DFT results

- freestanding anatase (I41/amd) TiO₂ (112) slab with 6 cation layers, H₂O uptake: 2 per 29 Å² per face: r2SCAN+rVV10 (remark: not checked against measurements) surface stress σ_s parallel to the 5.34 Å side of the cell (+ tensile, − compressive) 0.04 N/m, diagonal component of the surface stress tensor perpendicular to the 5.34 Å lattice vector (tension taken as positive) 0.58 N/m, abs. shear surface stress (along the 5.34 Å cell axis) 0.00 N/m